Calculated properties

CeV3(BO3)4 [R32] by r2SCAN+U -> energy above the convex hull 19 meV per atom, mass density 4.27 g/cm^3
BaVS3 [Cmc21] by GW (G0W0@r2SCAN) -> theoretical E_g^dir 1.03 eV, theoretical E_g (with SOC) 1.03 eV, quasi-particle pole strength at the valence band top 0.66, quasiparticle renormalization factor Z at the CBM 0.67
TaFeNiRh [Pmmm] by r²SCAN -> N(E_F) with SOC 0.34 per eV per atom, E_coh with spin-orbit coupling 5.81 eV atom⁻¹
BaMg2PtGe [I4mm] by r²SCAN -> Ba 5d partial density of states at the Fermi level per eV per Ba atom 0.67, Pt 5d partial density of states at the Fermi level per eV per Pt atom 0.14, Ge 4s partial density of states at the Fermi level per eV per Ge atom 0.033, Ge 4p partial density of states at the Fermi level per eV per Ge atom 0.60